Calculated properties

With r²SCAN+rVV10, we obtain for MnGe2Se4 [Pnma] a bulk modulus B of 36 GPa.